Simulation summary

r²SCAN run on Pt5Ag3 (Cmmm), neutral Pt vacancy (site 3 of 3), 32-atom cell finished: average outward breathing displacement of the defect's nearest neighbours = -0.033 Å, maximum change in position of a host atom = 0.140 Å
rev-vdW-DF2 run on ordered Sn0.125Ge0.875 (P-4m2), neutral Ge vacancy (V_Ge) (site 3 of 4), 32 atoms per supercell finished: calculated ε(lowest unoccupied) − ε(highest occupied) = 0.000 eV
HSE run on YScAuAg, (110) film, about 10 Å thick, with Cu for the outermost Ag finished: work function Φ = 3.35 eV
MACE-MPA-0 (machine-learned potential) run on La-Pt-Au compound La4Pt3Au (Pmm2), neutral Au antisite on the Pt site (Au_Pt) (site 3 of 3), pure-element reservoirs, 32-atom supercell finished: E_form = 0.71 eV
r2SCAN+D3(BJ)-ATM run on Ca2Au3InGa4 (P-4m2), neutral Ca-on-Au antisite (5-fold site), 30-atom cell finished: near-Fermi-level density of states (DOS, window half-width ≈ 0.4 eV) = 0.373 states/eV per atom
DD-r2SCANH run on cadmium tin chloride CdSnCl6 (R-3), neutral Sn self-interstitial (Sn_i), 32 atoms per supercell finished: calculated largest energy gap near the Fermi level = 2.735 eV, calculated ε(lowest unoccupied) − ε(highest occupied) = 2.735 eV
GGA-PBEsol run on yttrium boride YB4 (P4/mbm), vanadium incorporated on the Y sublattice, 1/8 substitution (remark: doubtful) finished: net μ_spin per cell = 1.646 μ_B, maximum local spin moment = 1.692 μ_B
BEEF-vdW run on magnesium cadmium zinc oxide MgCd2Zn4O7 (Cm), neutral Cd vacancy (V_Cd) (site 2 of 2), pure-element reservoirs, 42-atom supercell (remark: doubtful: it includes the strain energy of another functional's geometry) finished: E_form = 2.71 eV